Simulation summary

crystal; symmetry; theory; remark; result
Tl2MoF5(100); C2/c; r2SCAN+U; -; ionization potential 5.52 eV
NiPdGe2; P21/m; r2SCAN; -; "shear modulus 56 GPa; Young's modulus 148 GPa"
CuCd2GaS4; I-42m; HSE06; -; "calculated least direct gap 1.91 eV; density 4.57 g/cm³; energy above competing phases 23 meV/atom"
HgIn4Te3; P2/c; r2SCAN+rVV10; -; "density 7.40 g/cm³; energy above competing phases 42 meV/atom; cohesive energy 2.65 eV/atom; states at Fermi level 0.31 per eV per atom"
Nb5S2; I4/mmm; rev-vdW-DF2; -; volume 17.0 Å³ per atom
SrB2O4 (strontium metaborate); Pbcn; Boltzmann equation in r2SCAN; -; "share of the lattice thermal conductivity that is tunnelling between modes in r2SCAN at 300 K 6.91 %; ratio of the best direction's lattice thermal conductivity to the worst's at 300 K by the Boltzmann equation in r2SCAN 4.20; lattice thermal conductivity in its worst direction at 300 K by the Boltzmann equation in r2SCAN 2.19 W/(m K); mean width of the phonons, as a share of their frequency, in r2SCAN at 300 K 4.2 %; mean lattice thermal conductivity at 300 K by the Boltzmann equation in r2SCAN 4.55 W/(m K)"
La2O2Te (lanthanum oxytelluride); I4/mmm; HSE06; -; "calculated least direct gap 3.05 eV; calculated band gap with spin-orbit coupling 2.58 eV"
ordered Hg0.25Zn0.75Te; Pmn21; r2SCAN+rVV10; without LO-TO splitting; top optical phonon 188 cm⁻¹